DFT results

orthorhombic C₄MoTi₂Zr in Pmmm was studied in DFT (PBEsol), where its bulk modulus equals 281 GPa.